Task: estimate the DD-RSH-CAM result for KRb3Pd2H4 (Amm2) (-2.4% uniaxial strain along [010]).
Answer: calculated Eg^dir 2.628 eV